compound, symmetry, case, functional, remark, result
hafnium dioxide (HfO2), #29, "complex of a Mg-on-Hf substitution and a Si-on-Hf substitution, charge -3, spin 1/2, about C1 symmetry, nucleus: Hf with 7 O at 2.08 to 2.21 Å, 3.3 Å from the atom with the most spin", r²SCAN on HSE06 geometries, the electron may be partly the host's own, spin density integrated over the atom's Voronoi cell 0.005 electrons
"hydroxylated α-cristobalite SiO2(101) (single silanols, 4.9 OH/nm²)", -, "band of the skeletal bend at CH bonded to two C and Hf (the lower in wavenumber of 2 such; 4 modes per cell) at the reacting site after the step O-H* + HfCp2Me2 → O-Hf(C5H5)2Me* + CH4, 1.6 nm² per periodic cell", rev-vdW-DF2, such values missed their lab check in r2SCAN+rVV10; the product may have lower forms, intensity-weighted band center in the harmonic approximation 604 cm⁻¹
zinc-blende indium(III) phosphide, -, "complex of a Cd-on-In substitution and H in an interstitial position, lowest-energy structure taken separately for each charge", DFT-HSE06, -, "change in defect formation energy at -1.5% volumetric strain under hydrostatic deformation, charge state 0 75 meV; change in defect formation energy at +1.5% volumetric strain under hydrostatic deformation, charge state 0 -74 meV; formation energy shift for q = 0 under -2% in-plane biaxial strain on (001), energetically preferred orientation 75 meV; formation energy shift for q = 0 under +2% in-plane biaxial strain on (001), energetically preferred orientation -104 meV; strain-induced shift in formation energy for the lowest-energy defect orientation, uniaxial stress along [110], -1% strain, q = 0 18 meV; strain-induced shift in formation energy for the lowest-energy defect orientation, uniaxial stress along [110], +1% strain, q = 0 -31 meV"
reaction Ni(tmeda)Cl2* → NiCl2* + tmeda* on Ni/Si-terminated NiSi(111) precovered with 2.6 Si per nm², -, "1.54 nm² cell, tmeda: tetramethylethylenediamine", harmonic transition-state theory on RPBE//rev-vdW-DF2, "the saddle has no imaginary mode on a rigid slab; the surface itself rearranges; DFT didn't follow the whole path; may be too fast, as any rise to the separated fragments isn't counted; may be bound too weakly, as this method favours another spin; further bonds break past the saddle", log10 of the reaction probability per gas-surface collision at 300 °C -8.6
non-crystalline As2Se3, -, "one H2O molecule, at the bottleneck of one simulation cell, centered 2.18 Å from the nearest atom of the unperturbed glass, shortest guest–host contact H···Se 2.28 Å", r²SCAN on r²SCAN+rVV10 geometries, not checked against measurements; a learned potential made the glass, "permeation activation energy EP (maximum along the most favorable pathway through the glass, measured from the free gas) 0.14 eV; diffusion barrier (highest point on the lowest-barrier path through the glass, relative to the lowest-energy site) 0.57 eV"
a-In–Ga–Zn–O with cation ratio In:Ga:Zn = 2:3:1, -, "O atom (neighbours Ga at 1.84 Å (which has 4 O), Ga at 1.95 Å (4 O), In at 2.12 Å (6 O); 2.35 Å from the defect) at interstitial H (charge -1; as H on metal; nearest metals Zn at 1.6 Å, Ga at 1.7 Å, Ga at 3.2 Å, Ga at 3.5 Å and Zn at 3.6 Å)", HSE06 on r²SCAN geometries, such values missed their lab check; a learned potential made the glass; usually not the lowest form at this charge, ¹⁷O quadrupolar coupling constant C_Q 6.28 MHz; η (EFG) 0.46
low-density amorphous InGaZnO4 (5.24 g/cm³), -, "O atom (bonded to 1 In and 2 Ga; 2.74 Å from the defect) at an O vacancy with one H 2.4 Å away (charge -1; as H on metal; the missing O was bonded to 1 Ga and 2 Zn; the metals nearest to the vacant site are Zn at 1.5 Å, Ga at 1.6 Å, Zn at 1.6 Å, Zn at 3.5 Å and Ga at 3.6 Å)", LAK on r²SCAN geometries, "such values missed their lab check; a learned potential made the glass; metals trap two of the electrons, and in HSE06 such forms are almost never as stable as charge +1", ¹⁷O quadrupolar coupling constant C_Q 5.26 MHz
amorphous oxide of Ga and Zn in the atomic ratio 1:1, -, "Zn atom (bonded to 4 O; 3.18 Å from the defect) at interstitial H (charge +1; as a hydroxyl; nearest metals Ga at 2.4 Å, Zn at 2.6 Å, Zn at 2.9 Å, Ga at 3.2 Å and Zn at 3.2 Å)", HSE06 on r²SCAN geometries, such values missed their lab check; a learned potential made the glass; includes a lasting rearrangement of the glass, QCC C_Q for Zn-67 41.4 MHz
amorphous Ga2O3, -, "O atom (bonded to 3 Ga; 3.14 Å from the defect) at an O vacancy (charge +2; the missing O was bonded to 3 Ga; nearest metals Ga at 1.9 Å, Ga at 2.4 Å, Ga at 2.7 Å, Ga at 3.0 Å and Ga at 3.2 Å)", DFT-r2SCAN, "not checked against measurements; a learned potential made the glass; without the cell's charged background, about 0.2 eV higher per unit of positive charge; with the core hole its sign may differ", "initial-state O 1s binding energy relative to the average for oxygen in the defect-free film 0.37 eV; initial-state contribution to the O 1s binding energy shift, referenced to the same atom with no defect present 0.02 eV"
"ZrO2(-111) (monoclinic, fluorinated surface, 18.0 F/nm²)", -, "reaction Zr* + 4 F* + 3 Sn(acac)2(g) → Zr vacancy + ZrF(acac)3(g) + 3 SnF(acac)(g) at a top Zr atom (originally bonded to 6 F; already out on the surface, 6.4 Å from its lattice site), rebuilt surface geometry, in-plane cell area 1.33 nm²", r²SCAN+rVV10, "this method missed its lab check on which materials etch; the surface has many rebuilt forms, and lower ones may exist; the surface is metastable, as it has a lower form", energy of the overall reaction per atom removed 1.64 eV
gaseous PO2(OH), -, name: hydroxodioxophosphorus, binary-encounter-Bethe (BEB) theory on G0W0 levels//ωB97X-D3(BJ), this method missed its lab check, maximum total electron-impact ionization cross section 7.25 Å²
"orthorhombic (oIII, Pca2_1) ZrO2 with 1.56% of its oxygen sites left vacant without charge compensation", -, "(111) film strained 0% biaxially, Zr32O63 model cell, uniform switching in which each polar layer turns spacer and each spacer turns polar", r²SCAN+rVV10, -, mean anion displacement relative to the cations 0.582 angstrom; effective anion charge averaged over the switching path -2.00 e
zinc-blende SiGe, -, "Au-on-Si substitution, chemically ordered alloy, most stable configuration at every charge state", DFT-r2SCAN, the spin is unsure; not checked against measurements, "relaxation volume (charge state +1, electron reservoir at the VBM) 5.4 Å3; defect relaxation volume in charge state +1 at EF = E_CBM 2.6 Å3; min. slope of formation energy vs. (001) biaxial tensile strain across orientational variants of the defect, q = +1, EF = VBM -109 meV/%; maximum dE_f/dε over defect orientations for biaxial tensile strain in the (001) plane, q = +1, EF at the VBM 108 meV/%; minimum ∂E_form/∂ε over orientations, uniaxial tension along [110] with lateral relaxation, charge state +1, Fermi level at Ev -53 meV/%; upper limit over orientations of the formation energy vs. tensile strain slope, uniaxial stress along [110], charge +1, Fermi energy at the valence band edge 52 meV/%"
reaction Mo((CH3)3CN)2(N(CH3)2)2* → Mo((CH3)3CN)2(CH3NCH2)(N(CH3)2)* + H* on Mo(110) precovered with 4.6 CN per nm², -, slab cell with a surface area of 1.75 nm², optB88-vdW//rev-vdW-DF2, "the same calculation in rev-vdW-DF2 missed its lab check on clean surfaces' barriers; the layer rearranges into a higher form than its reference, and a lower one may exist; the surface itself rearranges", reverse activation barrier from the separately adsorbed products 1.06 eV
amorphous oxide of Ga and Zn in the atomic ratio 2:1, -, "Ga atom (bonded to 5 O at 1.81 to 2.08 Å), pristine structure from quench run 4", r²SCAN with semicore states, such values missed their lab check; a learned potential made the glass, C_Q(⁷¹Ga) -21.0 MHz
"amorphous Si3N4 (F: 4.3 nm⁻², NH: 4.3 nm⁻²)", -, "Cl atom (bonded to B; one of 3 alike) of intact adsorbed BCl3, surface coverage 0.86 nm⁻²", r²SCAN+rVV10, "one small patch, and a learned potential made the glass; the surface is metastable, as it has a lower form", d(Cl–B) 1.86 angstrom; Δz above the uppermost heavy atom of the adsorbate-free surface 1.0 angstrom
bare Ir(111), -, "band of the rock of CH3 bonded to Al (mixed with the Al-C stretch of CH3 bonded to Al; 2 modes per cell) at the reacting site before the step Cl* + AlMe2* → AlMe2Cl (earlier: AlMe2Cl monomer dissociates at its bond to Cl), 1.0 nm² cell", r²SCAN+rVV10, such values missed their lab check in r2SCAN+rVV10, ω_harm (lowest mode of the band) 630 cm⁻¹; harmonic frequency ω of the band's highest-frequency mode 660 cm⁻¹
amorphous In-Ga-Zn oxide (In:Ga:Zn = 3:2:1), -, "Ga atom (bonded to 4 O; 2.64 Å from the defect) at an O vacancy holding two H (charge +2; as one H on metal and a hydroxyl; the missing O was bonded to 2 In and 2 Ga; nearest metals Ga at 1.7 Å, In at 2.3 Å, In at 2.4 Å, Ga at 2.6 Å and In at 3.5 Å)", LAK on r²SCAN geometries, such values missed their lab check; a learned potential made the glass, C_Q(⁷¹Ga) -38.6 MHz
sapphire (aluminium oxide), -, "complex of a Zn-on-Al substitution and a Zn-on-Al substitution, charge -1, spin 1/2, about C1 symmetry, nucleus: Zn with 6 O at 1.93 to 2.16 Å, part of the defect, 1.96 Å from the atom with the most spin", DD-PBE0 on HSE06 geometries, "HSE06, which gave the structure, may spread the hole too far; the isotropic part lacks core polarization", ⁶⁷Zn Fermi contact parameter a -28.0 MHz; Zn-67 anisotropic HFCC A_dip (A∥ = A_iso + 2A_dip) 6.11 MHz
O on N's site with added H near the interface of Si3N4 on the polar faces of GaN, -, "3.9 Å inside GaN from interface 1, Si3N4/GaN on the (0001) Ga face", HISS, one site in one model; shallow levels aren't counted, lowest-energy charge state with the Fermi level at the GaN valence band edge 2 e; stable charge q at the GaN conduction-band edge Fermi level position 0.00 e
Ru_Al at the Σ5(210)[001] STGB in RuAl (CsCl structure), -, number of solute atoms per unit GB area = 0.84 nm⁻², PBEsol + Landauer transport, the same calculation in r2SCAN missed its lab check on pure metals' clean boundaries; what a magnetic solute adds depends strongly on the functional; the functionals differ on the solute's moment; may not be converged; its magnetic state is unsure, "spin-resolved specific resistance (spin up) 3.55 fΩ m²; specific resistance, ↓ spin channel only 3.55 fΩ m²"
Si(110):H (1 H per top Si), -, "etch step I2(g) → I (on the site's neighbour I) + I (on the site's neighbour Si), with the surface's Si-Si (the named bond) parted (the first reaction of I2 near the Si-Si chain bond of (*Si)(*SiH)SiI2; once the site has reacted with 1 HI), A_cell = 1.25 nm²", r²SCAN+rVV10, -, barrier ZPE correction (referenced to the adsorbed initial state) -0.05 eV; transition-state ZPVE relative to that of the separated reactants -0.05 eV; zero-point energy term in the adsorption energy of the pre-reaction complex 0 eV; zero-point energy correction to the reaction energy relative to the separated reactants 0.01 eV
dimolybdenum carbide (Mo2C), #60, "La-on-Mo substitution, chemical potentials bounded by the elemental phases or spontaneous vacancy formation, competing compounds not considered", DFT-r2SCAN, not checked against measurements, "La impurity formation energy in the Mo-rich limit, referenced to bulk La 3.20 eV; La impurity formation energy in the C-rich limit, referenced to bulk La 2.95 eV"
reaction N2H4* → 2 NH2* on Ru(0001) precovered with 1.9 chd per nm², -, "1.59 nm² cell, chd: 1,3-cyclohexadiene", harmonic transition-state theory on RPBE//rev-vdW-DF2, -, "log10 of the forward rate coefficient in s⁻¹ at 200 °C 11.1; log10 of the forward rate coefficient in s⁻¹ at 300 °C 11.5; log10 of the forward rate coefficient in s⁻¹ at 400 °C 11.7; lg(k_rev/s⁻¹) at 300 °C, site-normalised, unit coverages -5.2"
cubic zinc(II) sulfide, -, Ir-on-Zn substitution, DFT-r2SCAN, the spin is unsure, "local magnetic moment on the Ir atom in charge state -1, within its PAW sphere 1.23 μB; local magnetic moment on the Ir atom in charge state -2, within its PAW sphere 0.65 μB"
amorphous In-Zn oxide (In:Zn = 1:1), -, "O atom (bonded to 1 In and 3 Zn; 3.12 Å from the defect) at an O vacancy holding one H (charge +1; as H on metal; the missing O was bonded to 1 In and 2 Zn; nearest metals Zn at 1.8 Å, Zn at 1.9 Å, In at 2.4 Å, In at 3.4 Å and Zn at 3.5 Å)", DFT-r2SCAN, such values missed their lab check; a learned potential made the glass, ¹⁷O quadrupolar coupling constant C_Q -2.36 MHz; η (EFG) 0.16
"ZrN(100) surface carrying 28.6 adsorbed oxygen atoms per nm², with no adsorbates beforehand", -, 0.84 nm² slab cell, r²SCAN+rVV10, "a rebuilt layer, which a real surface needn't reach; from a provisional projection; its electronic state is in doubt; the slab may be too thin", mean O-Zr ICOHP for added O bonded to 3 Zr -4.39 eV; mean O-Zr bond order (ICOBI) for added O bonded to 3 Zr 0.58
"orthorhombic antipolar Hf0.25Zr0.75O2 (space group No. 61, Pbca) containing barium on 6.25% of its cation sites and charge-balancing oxygen vacancies on 3.12% of its O sites", -, "fully relaxed Zr23Hf7Ba2O62 supercell, one special quasi-random structure", r²SCAN+rVV10, not checked against measurements, computed bandgap (counting any defect levels) 4.3 eV
4H-SiC, P63mc, "S on C's site next to a vacancy of Si, 4H polytype, charge 0, spin 1, on the hexagonal site of C and the hexagonal site of Si, about Cs symmetry, nucleus: S with 3 Si at 2.16 to 2.17 Å, part of the defect, 3.04 Å from the atom with the most spin", PBEsol on HSE06 geometries, -, ³³S nuclear quadrupole coupling constant 10.8 MHz; spin density integrated over the atom's Voronoi cell 0.028 electrons
"w-Al0.67Sc0.33N(0001) capacitor (Pt(111) electrodes, shorted, V = 0)", -, "8 cation planes thick, ordered alloy with zigzag chains of the rarer cation, fcc Pt strained to fit the film, abrupt single-domain model, with Ti in place of the metal of the electrode's first plane at its top interface, polarized toward the top interface, at the interface that the polarization points away from", r²SCAN+rVV10, not checked against measurements; an electrode reconstructed, distance along the interface normal from the film's last cations to the 1st electrode layer 2.55 angstrom; first-layer buckling of the electrode 0.41 angstrom; Q_Bader/A of the electrode's nearer half 0.00 e/nm²; average atoms-in-molecules (AIM) charge q(N) of the film's outermost nitrogen -1.84 e; largest outward offset of the film's N from its terminal cation layer 0.48 angstrom
Hf0.5Zr0.5O2/SiO2 on Si(001), -, O atom (bonded to 1 Si at 1.63 Å and 1 Zr at 1.94 Å with an angle of 130°; 3.1 Å from the defect's centre; 2.2 Å into the amorphous SiO2 from the SiO2/Hf0.5Zr0.5O2 interface nearest the channel's lower face) at interstitial H (charge -1; 2.5 Å into the amorphous SiO2 from the SiO2/Hf0.5Zr0.5O2 interface nearest the channel's lower face) in a stack, HSE06 ΔSCF, atoms' shifts narrowly missed their lab check; one small model of the interface; atoms move off their sites, O 1s core-level shift relative to the mean binding energy inside the defect-free amorphous SiO2 on the channel's upper face -1.45 eV
body-centred cubic W(110) / melt-quenched TiN / body-centred cubic W(110) structure with a TiN thickness near 5 Å, -, "ground state among 3 small samples only, first-named layer at the bottom, close-packed rows parallel across the stack", LAK + Landauer transport, the same calculation in r2SCAN missed its lab check on sharp joins of pure metals; a learned potential made the glass; the film has reacted with the leads, areal resistance 3.88 fΩ m²; R̄ 73.1 %; G/A (Landauer) 0.1885 ×10¹⁵ S/m²